Computed values

gas-phase dissociation nBuNH2 → nPr + CH2NH2, parent molecule: butylamine / CCSD(T)//ωB97X-D3(BJ) (remark: not checked against measurements) / 0 K bond dissociation energy 3.47 eV
gas-phase dissociation Zr(OEt) → Zr + OEt / B2GP-PLYP-D3(BJ)//ωB97X-D3(BJ) (remark: not checked against measurements; spin-contaminated; an atom's spin-orbit lowering may be too small; a structure keeps a stray imaginary mode) / 0 K bond dissociation energy 4.83 eV
cleavage of the CCl₂Br–F bond in gas-phase CFCl₂Br / r2SCAN-D4//ωB97X-D3(BJ) (remark: not checked against measurements) / 0 K bond dissociation energy 4.34 eV
cleavage of the RuHF₂–F bond in gas-phase RuHF₃ / r2SCAN-D4//ωB97X-D3(BJ) (remark: not checked against measurements; a ground state's spin is unsure) / 0 K bond dissociation energy 3.30 eV
Pd(CO)₃(g) dissociating to Pd(CO)₂(g) and CO(g) / ωB97M-V//ωB97X-D3(BJ) (remark: not checked against measurements) / 0 K bond dissociation energy 0.64 eV
cleavage of the InCl(AsH₃)–Cl bond in gas-phase InCl₂(AsH₃) / r2SCAN-D4//ωB97X-D3(BJ) (remark: not checked against measurements) / 0 K bond dissociation energy 2.26 eV
cleavage of the TiCl₃(NH₃)–Cl bond in gas-phase TiCl₄(NH₃) / ωB97M-V//ωB97X-D3(BJ) (remark: not checked against measurements) / 0 K bond dissociation energy 2.98 eV
gas-phase dissociation SiMe2(OH)2 → SiMe(OH)2 + CH3 / B2GP-PLYP-D3(BJ)//ωB97X-D3(BJ) (remark: not checked against measurements) / 0 K bond dissociation energy 3.96 eV
gas-phase dissociation TiCl4(OMe2) → TiCl4 + Me2O / r2SCAN-D4//ωB97X-D3(BJ) (remark: not checked against measurements) / 0 K bond dissociation energy 0.38 eV
the gas-phase dissociation IrHCl2 → IrHCl + Cl / ωB97M-V//ωB97X-D3(BJ) (remark: not checked against measurements) / 0 K bond dissociation energy 3.70 eV
AlH₂(OSiH₃)(g) dissociating to AlH₂(g) and SiH₃O(g) / r2SCAN-D4//ωB97X-D3(BJ) (remark: not checked against measurements) / 0 K bond dissociation energy 5.54 eV
the gas-phase dissociation V(OMe)4 → V(OMe)3 + OCH3 / r2SCAN-D4//ωB97X-D3(BJ) (remark: not checked against measurements) / 0 K bond dissociation energy 3.72 eV